r²SCAN gives an H atom (of a hydroxyl; nearest O at 0.989 and 1.72 Å; its O has Zn at 2.04 Å (which has 4 O), Zn at 2.06 Å (4 O), In at 2.47 Å (6 O)) at interstitial H (charge +1; as a hydroxyl; nearest metals Zn at 2.4 Å, Zn at 2.4 Å, Zn at 2.5 Å, In at 2.7 Å and Zn at 2.7 Å) in amorphous ternary oxide containing indium and zinc in a mole ratio of 1 to 5 (remark: such values missed their lab check, which had only other elements; a learned potential made the glass) a C_Q(²H) of 0.216 MHz and a ηQ of 0.05.
HSE06 on r²SCAN geometries gives an H atom (neighbours Zn at 1.68 Å (which has 3 O), In at 1.91 Å (5 O); nearest O at 2.66 and 2.75 Å) at an O vacancy holding two H (charge 0; as two H on metals; the missing O was bonded to 2 In and 2 Zn; nearest metals Zn at 1.8 Å, In at 2.2 Å, In at 2.4 Å, Zn at 2.6 Å and Ga at 3.3 Å) in amorphous In-Ga-Zn oxide (In:Ga:Zn = 1:1:2) (remark: such values missed their lab check, which had only other elements; a learned potential made the glass) a C_Q(²H) of 0.055 MHz and a ηQ of 0.52.
LAK on r²SCAN geometries predicts that an H atom (neighbours Ga at 1.59 Å (which has 3 O); nearest O at 2.56 and 2.58 Å) at an O vacancy holding two H (charge 0; as two H on metals; the missing O was bonded to 3 Ga; nearest metals Ga at 1.9 Å, Ga at 2.2 Å, Ga at 2.6 Å, Ga at 2.7 Å and Ga at 2.9 Å) in amorphous-phase Ga₂O₃ (remark: such values missed their lab check, which had only other elements; a learned potential made the glass) has a C_Q(²H) of 0.072 MHz and a ηQ of 0.06.
HSE06 on r²SCAN geometries predicts that an H atom (of a hydroxyl; nearest O at 0.983 and 1.95 Å; its O has In at 2.15 Å (which has 5 O), In at 2.23 Å (5 O), In at 2.44 Å (6 O)) at interstitial H (charge +1; as a hydroxyl; nearest metals In at 2.6 Å, In at 2.8 Å, In at 2.9 Å, In at 2.9 Å and In at 3.1 Å) in amorphous ternary oxide containing indium and zinc in a mole ratio of 5 to 1 (remark: such values missed their lab check, which had only other elements; a learned potential made the glass) has a C_Q(²H) of 0.245 MHz and a ηQ of 0.03.